According to r2SCAN+U, FeTiF6 in C2 has a TN of 2.8 K, a magnetic transition temperature (MFA) of 4.1 K, a Curie-Weiss temperature θCW of -4.3 K, a magnon band width of 0.60 meV and a maximum spin wave speed c_max of 0.45 km/s.
At the r²SCAN level, ZrSnSi2O7 in C2 shows a bulk modulus B of 117 GPa.
At the r2SCAN+rVV10 level, Cs2MnSnTe4 in Fddd shows a conduction-band density-of-states effective mass of 0.39 m₀, an effective density of states at the conduction band edge at 300 K of 6e+18 per cm³, an energy difference from the first conduction band to the next with the same spin of 0.20 eV, a mh of 3.3 m₀, a density of states effective mass of holes of 4.4 m₀ and a valence band effective density of states Nv at 300 K of 2.3e+20 per cm³.
According to r²SCAN, HfNi4Pd in F-43m has an ε′(633 nm) of -10 and an imaginary dielectric function ε2(633 nm) of 23.
At the r2SCAN+U level, K4CdNp3O12 in Im-3m shows a volume of 15.4 Å^3/atom.
At the r2SCAN+rVV10 level, Y8C3O in R-3m (remark: metallic, and in good metals electrons carry most of the heat) shows an electronic thermal conductivity at 300 K from the Wiedemann–Franz law (r2SCAN) of 16 W m⁻¹ K⁻¹, a Pugh's ductility index (B/G) of 1.81, a P-wave velocity VP of 5.19 km/s, a shear wave velocity of 2.92 km/s, an average speed of sound of 3.25 km/s, a Debye temperature (ΘD) of 346 K and a κ_min of 0.78 W m⁻¹ K⁻¹.
At the r2SCAN+rVV10 level, Cs4IrO4 in I4/m shows a magnetization M of 0.00 μB/atom.
At the r²SCAN level, Sc6AgAl5 in Cmmm shows a single-crystal elastic constant C11 of 169 GPa, a single-crystal elastic constant C12 of 1.9 GPa, a single-crystal elastic constant C13 of 76.8 GPa, a single-crystal elastic constant C22 of 169 GPa, a single-crystal elastic constant C23 of 74.7 GPa and a single-crystal elastic constant C33 of 99.4 GPa.
At the r²SCAN level, Mg4IrZn2 in R-3m shows an Ir 5d PDOS at EF (states/eV/Ir atom) of 0.33 and a Zn 3d PDOS at EF (states/eV/Zn atom) of 0.003.
According to r²SCAN, SrPt2Ga2 in I4/mmm has an electronic density of states N(EF) with SO coupling of 0.34 per eV per atom.
According to r2SCAN+U, Ba3Mn2HfO9 in P63/mmc has an electric field gradient Vzz at Mn of -0.69 ×10²¹ V/m², an asymmetry parameter of the electric field gradient at Mn of 0.00, an absolute value of eQV_zz/h at the manganese nucleus of 5.52 MHz, a highest ν_NQR(Mn) of 1.66 MHz, an electric field gradient Vzz at Hf of 4.31 ×10²¹ V/m² and an asymmetry parameter of the electric field gradient at Hf of 0.00.
According to r²SCAN, Ca2Pd4Sb3As in P-4m2 has a volume of 21.8 Å^3/atom.